Crystal, Method, Remark, Migration energy of the substitutional magnesium–iridium vacancy complex along [1-10] [eV], Migration energy of the substitutional magnesium–iridium vacancy complex along [33-2] [eV]
Mg diffusion along the Σ11 (113)[1-10] symmetric tilt grain boundary in fcc Ir, PBEsol, the same calculation in r2SCAN missed its lab check, 1.88, 2.93